First-principles data

periclase (magnesium oxide), N_O-Ti_Mg, charge +2, spin 1/2, about C2v symmetry, nucleus: Mg with 5 O at 2.06 to 2.10 Å and 1 N at 2.25 Å, 2.25 Å from the atom with the most spin / PBEsol on HSE06 geometries (remark: the isotropic part lacks core polarization) / isotropic HFCC of magnesium-25 1.71 MHz / b(²⁵Mg) = (A∥ − a)/2 -0.14 MHz